First-principles data

Calculations on gaseous TaCl(NH2) (name: amidochlorotantalum) with binary-encounter-Bethe (BEB) theory on G0W0 levels//ωB97X-D3(BJ) (remark: not checked against measurements; a ground state's spin is unsure; spin-contaminated) yield a 50 eV total electron ionisation (EI) cross-section of 12.4 Å², a 70 eV total electron ionisation (EI) cross-section of 12.6 Å², a 100 eV total electron ionisation (EI) cross-section of 11.9 Å², a 200 eV total electron ionisation (EI) cross-section of 9.12 Å², a 500 eV total electron ionisation (EI) cross-section of 5.23 Å² and a 1000 eV total electron ionisation (EI) cross-section of 3.14 Å².
Calculations on gaseous AlH(NEtMe) (name: (ethylmethylamido)hydridoaluminium) with binary-encounter-Bethe (BEB) theory on G0W0 levels//ωB97X-D3(BJ) (remark: not checked against measurements) yield a 50 eV total electron ionisation (EI) cross-section of 15.0 Å², a 70 eV total electron ionisation (EI) cross-section of 15.4 Å², a 100 eV total electron ionisation (EI) cross-section of 14.7 Å², a 200 eV total electron ionisation (EI) cross-section of 11.3 Å², a 500 eV total electron ionisation (EI) cross-section of 6.47 Å² and a 1000 eV total electron ionisation (EI) cross-section of 3.89 Å².